Formula & Space group & System & Method & Lattice thermal conductivity within one 100 nm grain (a) [W/(m K)] & Lattice thermal conductivity within one 100 nm grain (b) [W/(m K)] & Lattice thermal conductivity within one 100 nm grain (c) [W/(m K)] \\
\hline
orthorhombic La2OS2 & Cmc21 & at 600 K & r²SCAN & 1.5 & 0.71 & 0.91 \\